La2PSe in R-3m was studied in r²SCAN, where its ρ(300 K) equals 21.2 micro-ohm cm. Within PBEsol, W$_{2}$TaVC$_{2}$ in Cm, #8 is found to have a density of states within about 0.2 eV of the Fermi energy of 0.592 states/eV per atom, a G$_{H}$ of 92.67 GPa, a VRH-averaged elastic modulus E of 250.6 GPa, a polarization-averaged intraband plasma energy of 4.880 eV, a bulk resistivity × MFP, directional mean of 9.553 10⁻¹⁶ Ω m² and a Hill-averaged Poisson ratio of 0.352. Within PBEsol, Sc$_{2}$InN$_{3}$ in P$\bar{3}$m1, #164 (+1% strain applied along the [0001] axis) (remark: without LO-TO splitting) is found to have a highest-frequency Γ mode without LO–TO splitting of 611 cm-1. AlBAs$_{2}$ in P$\bar{4}$m2, #115 ((001)-plane biaxial strain: +1.5%) was studied in PBEsol, where its calculated electronic band gap equals 0.38 eV.